NaSn2 (P6/mmm, No. 191) | DFT-r2SCAN | net magnetic moment: 0.00 μB per atom